transfer of the CH₃C(CH)C(CH₂)CH₃ ligand from adsorbed Ru(CH₃C(CH)C(CH₂)CH₃) to the Ru(101̄1) surface, giving Ru* and CH₃C(CH)C(CH₂)CH₃* was studied in r2SCAN+rVV10//rev-vdW-DF2 (remark: this method puts whole depositions too far uphill), where its reaction energy (each species adsorbed separately) equals -0.31 eV.

Within CCSD(T)//ωB97X-D3(BJ), the gas-phase reaction HF + cyclo[OSiH2OSiH2] → HOSiH2OSiH2F (second reactant: a molecular model of a siloxane ring of two Si; surface modeled: silica) (remark: not checked against measurements) is found to have a reaction enthalpy at 298 K of -166.8 kJ/mol.

Within LC-ωPBE-D3(BJ)/SMD//B3LYP-D4, the aqueous oxidation of the Ge-Si bond of Ge(OSiH3)2(SiH3)-SiH3 (a cluster model of SiGe under its native oxide) by HO2⁻ (3 further explicit waters, etchant at 1 mol/L, an alternative to the lowest path found, multistep oxidation) (remark: this method missed its lab check; rough, as a constrained structure stands in for a saddle; ωB97M-V's barriers for Ge and SiGe are far above those from measured etch rates) is found to have a Gibbs energy barrier at 25 °C (largest rise from the reactants or any minimum reached first) of 47.3 kJ/mol.

Within PBE0-D3(BJ), gaseous SnH3(SMe) is found to have a dipole moment of 1.47 D, a HOMO energy of -6.73 eV, a calculated HOMO-LUMO gap of 6.14 eV, a zero-point energy of 154.8 kJ/mol, a standard entropy at 298 K of 337 J/(mol K) and a harmonic wavenumber of the strongest infrared band of 1928 cm-1.

the reaction CH3NC* → CH2NC* + H* on Mo(110) was studied in rev-vdW-DF2 (remark: not checked against measurements), where its reaction energy (each species adsorbed separately) equals 0.01 eV.

Within ωB97M-V//ωB97X-D3(BJ), the gas-phase dissociation AlCl3(NMe3) → AlCl2(NMe3) + Cl (remark: not checked against measurements) is found to have a bond dissociation energy at 0 K of 5.53 eV.

CH₂C(ads) on Ir(111) was studied in rev-vdW-DF2, where its shortest bond from adsorbate C to surface Ir equals 1.99 Å, its C-C bond length within the adsorbate equals 1.42 Å and its C-H bond length within the adsorbate equals 1.09 Å.

Within r2SCAN+rVV10, one CO2 molecule in bond-switch-generated a-SiO₂ of normal density (at one cell's bottleneck, in a ring of 7 Si and 7 O atoms, centred 2.5 Å from the nearest atom of the undisturbed glass, closest contact O to O 2.49 Å, at the transition state) (remark: the glass is a bond-switching model) is found to have a harmonic wavenumber of the guest with the glass held still (highest mode) of 2420 cm-1, a harmonic wavenumber of the guest with the glass held still (2nd highest mode) of 1360 cm-1, a harmonic wavenumber of the guest with the glass held still (3rd highest mode) of 630 cm-1, a harmonic wavenumber of the guest with the glass held still (4th highest mode) of 630 cm-1, a harmonic wavenumber of the guest with the glass held still (5th highest mode) of 260 cm-1 and a harmonic wavenumber of the guest with the glass held still (6th highest mode) of 210 cm-1.

Within HSE06 on r2SCAN geometries, a Zn atom (neighbours O at 1.93, 1.96 and 1.97 Å; nearest metal In at 3.07 Å; 1.89 Å from the defect) at an O vacancy (charge +1; the missing O was bonded to 2 In and 3 Zn; nearest metals Zn at 1.9 Å, In at 2.2 Å, Zn at 2.4 Å, Zn at 2.6 Å and In at 2.6 Å) in amorphous In-Zn oxide (In:Zn = 1:1) (remark: not checked against measurements; a learned potential made the glass; it may ionize in a larger cell; the isotropic part lacks core polarization; this form is never the stable one in HSE06) is found to have an isotropic ⁶⁷Zn hyperfine coupling of 131 MHz, a principal ⁶⁷Zn hyperfine value (smallest in size) of 121 MHz, a principal ⁶⁷Zn hyperfine value (middle in size) of 125 MHz and a principal ⁶⁷Zn hyperfine value (largest in size) of 147 MHz.

The reaction HF(g) → HF(surface, split or whole) on β-Si₃N₄(0001) slab functionalized with F (6.0 nm⁻²) and NH (6.0 nm⁻²), with HF subsequently adsorbed at 4.0 nm⁻² (lateral cell area of 1.50 nm²) was studied in RPA@PBEsol//r2SCAN+rVV10 (remark: not checked against measurements; a rebuilt layer, which a real surface needn't reach), where its mean reaction energy (from zero up to this coverage) equals -0.80 eV.

Cl in an interstitial position in diamond (carbon) (q = -1, defect density 1×10²⁰ cm⁻³, without phonon-carrier scattering) was studied in HSE06 (partly with r2SCAN force constants) + T-matrix and Boltzmann transport (remark: the same calculation in r2SCAN missed its lab check on dopants that give free carriers; from a small supercell, whose images affect the defect strongly), where its lattice thermal conductivity at 300 K (with only the defect's force-constant change, as if it had no mass) equals 1010 W/(m K).

the OsI₃ + I channel of gas-phase OsI₄ dissociation was studied in CCSD(T)//ωB97X-D3(BJ) (remark: not checked against measurements), where its bond dissociation energy at 0 K equals 2.09 eV.

Within a collision-limit estimate on ωB97M-V//PBE0-D3(BJ), the gas-phase reaction Mo(NEt2)6 → Mo(NEt2)5 + NEt2 (remark: not checked against measurements; a species has a lower, rearranged form; at the collision or kT/h limit) is found to have a log10 of an upper bound on the high-pressure rate constant in s⁻¹ (200 °C) of 13.0, a log10 of an upper bound on the high-pressure rate constant in s⁻¹ (300 °C) of 13.1 and a log10 of an upper bound on the high-pressure rate constant in s⁻¹ (400 °C) of 13.1.

tBuOH adsorbed on hydroxylated monoclinic ZrO2(-111), with 4.5 bridging OH per nm² (coverage 0.75 per nm², intact) was studied in ωB97M-V//r2SCAN+rVV10 (remark: not checked against measurements; a bond of the surface opens), where its adsorption energy (negative if bound) equals -1.36 eV.

A Si dangling bond (backed by three Si, a centre of the Pb family) near the interface of Si₂N₂O on (001)-oriented Si (0.8 Å into the Si from interface 1, total charge -1, reaction: Si-H + H in a bond of the channel → bare Si + H2) was studied in r2SCAN meta-GGA (remark: one path at one site in one model; the bonds that change differ from those named; only H's modes are counted; the same calculation in HSE06 missed its lab check), where its zero-point correction to the forward barrier (with hydrogen) equals -0.101 eV, its zero-point correction to the forward barrier (with deuterium) equals -0.072 eV, its zero-point correction to the reverse barrier (with hydrogen) equals -0.108 eV, its zero-point correction to the reverse barrier (with deuterium) equals -0.077 eV, its zero-point correction to the reaction energy (with hydrogen) equals 0.007 eV and its zero-point correction to the reaction energy (with deuterium) equals 0.005 eV.

Within r2SCAN meta-GGA, TiN (Fm-3m) (under a constant hydrostatic pressure of 8 GPa, in tension along [100], other stresses relaxed, stress and strain counted from the hydrostatic state) is found to have a lowest phonon frequency (over a small supercell's wavevectors without the translations, negative if imaginary, at 7.5% tensile strain) of 1.69 THz.